Computed values

compound; space group; method; remark; result
CHfN2Ti2; Imm2; PET-OMat-S (machine-learned potential); -; bulk modulus 251 GPa
Au3CuIn2Ni6; Pmm2; DFT (r2SCAN); doubtful: it includes the strain energy of another functional's geometry; energy of mixing from Ni6CuIn5 and Ni6CuAu5 in the Pmm2 structure -21.45 meV/atom